DFT results

Calculations on scheelite yttrium phosphate with r²SCAN yield a magnetic moment per atom of 0.00 μ_B/atom.